First-principles data

DFT (PBE) gives γ-MoC a density of states within about 0.2 eV of the Fermi energy of 0.218 states/eV per atom and a mean Fermi speed of 5.476 10⁵ m/s.
DFT-LDA predicts that SnSi3C6 (space group R3m, No. 160) (in the unit cell of GeSi3C6) has a density of states within about 0.2 eV of the Fermi energy of 0.241 states/eV per atom.